{"compound": "SrLa2Y5NiBi6S2 (10-116)", "space_group": "#160", "method": "RPBE", "remark": "on the Ni side of (1 0 −1 16), next to Ni", "barrier to splitting adsorbed H2 in RPBE [eV]": 0.14, "transition-state energy for splitting H2 in RPBE [eV]": -0.20, "energy of H2's fragments side by side in RPBE [eV]": -0.21}